With PET-OMat-S+D3(BJ) (machine-learned potential), we obtain for trigonal ordered In0.5Ga0.5P (space group P3m1) a lowest zone-center optical phonon frequency (negative if imaginary) of 42.92 cm-1.
Calculations on rhombohedral AlGaMgO4 (space group R3m) with GGA-PBEsol yield a lowest zone-center optical phonon frequency (negative if imaginary) of 129.5 cm-1, a mean high-frequency relative permittivity of 3.520, an isotropically averaged refractive index n(λ → ∞) of 1.876 and a birefringence (ne − no) of 0.000.
Calculations on rhombohedral Sb2S3 (antimony(III) sulfide) (space group R-3m) with vdW-DF2 yield a lowest zone-center optical phonon frequency (negative if imaginary) of 48.06 cm-1.
Calculations on cubic Sc3BSn (space group Pm-3m) with r²SCAN yield a lowest zone-center optical phonon frequency (negative if imaginary) of 125.4 cm-1.